DFT results

Compound & Space group & Case & Theory & Remark & Density of states within about 0.4 eV of the Fermi energy [states/eV per atom] \\
\hline
Nb$_{2}$CS$_{2}$ & No. 166 & substitutional phosphorus impurity at the sulfur site, 1 in 14 & rev-vdW-DF2 & - & 0.295 \\
VWN$_{2}$ & No. 25 & substitutional tin impurity at the tungsten site, 25% Sn & r²SCAN & doubtful: the average over energy may be far from the value at the Fermi level itself, and can even change the other way & 0.374 \\